Simulation summary

Within r²SCAN, hexagonal Nb2MnB6 in P6/mmm is found to have a ΔEf of -0.60 eV per atom.
La3Pd3GaP2 in P63/mmc was studied in r²SCAN, where its magnetic moment equals 0.06 μB per atom.
monoclinic Li4IrO4 in P2/m was studied in r²SCAN (remark: the magnetic order is undecided), where its maximum on-site magnetic moment equals 0.44 Bohr magnetons, its magnetization equals 0.00 T, its Fermi-level spin polarization magnitude equals 0.0 % and its E(lowest non-FM order) − E(FM) equals -3 meV per magnetic atom.
Within HSE, Li2Mn3Te4 in I-42m is found to have a computed minimum direct band gap of 2.81 eV.